Calculated properties

F$_2$O$_2$Pd in P$\bar{1}$ by evGW0@PBEsol => calculated energy gap 2.81 eV
rock-salt GaN in Fm-3m, -0.75% biaxial strain in the (110) plane by HSE06 => calculated energy gap 1.95 eV; vs experimental value: unstrained GaN (P63mc): band gap = 3.5 eV (bulk)
Ge$_2$SeSnTe$_2$ in I4/mmm by GGA-PBEsol => calculated energy gap 0.00 eV
Au$_9$MnTi$_2$ in P4/mmm by PBEsol+DMFT => calculated energy gap 0.00 eV
Au$_3$In$_2$Pd$_3$ in Pmmm, under uniaxial strain of -1% in the [001] direction by r²SCAN => calculated energy gap 0.00 eV
BiGeNa in P6$_3$mc by r²SCAN => calculated energy gap 0.00 eV
Ca$_2$Ga$_3$LaPdPt$_2$ in Amm2, at 6 GPa by HSE06 => calculated energy gap 0.00 eV
AlGa$_7$Se$_5$Te$_3$ in P3m1, (0001) plane strained biaxially by +1.5%, remaining dimensions unchanged by r²SCAN+D3(BJ) => calculated energy gap 0.73 eV
Pd$_2$Sn$_3$ in P6$_3$/mmc, biaxial ε$_∥$ = -4.5%, (10$\bar{1}$0) plane by GGA-PBEsol => calculated energy gap 0.00 eV
L12 HfIr$_3$ by HSE06 => calculated energy gap 0.00 eV
Cd$_2$Hg$_4$S$_3$Se$_3$ in Cm, biaxial ε$_∥$ = -2.4%, (100) plane by HSE12 => calculated energy gap 0.81 eV
C4Cl3CoO4Sn in R3 by M11 => calculated energy gap 9.79 eV
Pb$_5$S$_5$SeSn in Pm, uniaxially strained by +2% along [100], zero transverse strain by r²SCAN => calculated energy gap 0.36 eV
Ga2TeS in P-3m1, P-3m1 order with 0% unlike pairs by evGW0@r²SCAN => calculated energy gap 1.80 eV
Cd3Hg5O8 in P1, at 8 GPa by HSE06+D3(BJ) => calculated energy gap 1.53 eV
AsGaIn$_2$P$_2$ in Immm, at 5 GPa by HSE06 => calculated energy gap 0.00 eV
AgCu$_2$F$_8$Sc in I$\bar{4}$, (001) plane strained biaxially by +3.6%, remaining dimensions unchanged by SCAN+rVV10 => calculated energy gap 0.95 eV
La4HF3Cl8 in Imm2 by HSE06+D3 => calculated energy gap 5.50 eV
SnSTe in F-43m by HSE06 (remark: doubtful) => calculated energy gap 0.30 eV
Ba$_2$PdRhSn$_4$ in Amm2, biaxial ε$_∥$ = +3%, (100) plane by TPSS => calculated energy gap 0.00 eV
PtS$_2$SnTe$_2$ in P2/m, biaxial ε$_∥$ = -1.2%, (001) plane by rev-vdW-DF2 => calculated energy gap 0.00 eV
Cu$_3$Hf$_2$Ni$_3$ in R32 by HSE06 => calculated energy gap 0.00 eV
BiSc$_4$Se$_3$ in Pmmm, under uniaxial strain of +1.2% in the [010] direction by GGA-PBEsol => calculated energy gap 0.00 eV
Al$_3$Co$_2$Ta in P4/mmm by PBEsol+DMFT => calculated energy gap 0.00 eV
C10H16N2O3Se4 in C2/c, on the lattice of C10H16N2O3S4 by SCAN+rVV10 => calculated energy gap 2.62 eV
Pb$_3$Se$_3$Sn$_2$Te$_2$ in R$\bar{3}$m by HSE06 => calculated energy gap 0.40 eV
C$_{10}$H$_{10}$I$_4$N$_2$Pt in C2/m by evGW0@r²SCAN => calculated energy gap 2.36 eV
C$_2$N$_4$O$_4$Te$_3$ in C2/c, at 6 GPa by HSE06+D3 => calculated energy gap 0.47 eV
CsLaO$_6$Sn$_2$ in P4/mmm, under uniaxial strain of -0.5% in the [001] direction by PBE0@PBE => calculated energy gap 3.38 eV
Ag$_2$AuSb$_4$ in C2/m, biaxial ε$_∥$ = -1%, (001) plane by HISS => calculated energy gap 0.00 eV
Ag$_2$Cu$_4$In$_3$PdSn$_2$ in Pm, uniaxially strained by +3% along [001], zero transverse strain by HSE12s => calculated energy gap 0.00 eV
Cs$_3$F$_6$Rh in C2/m by DD-RSH-CAM => calculated energy gap 9.03 eV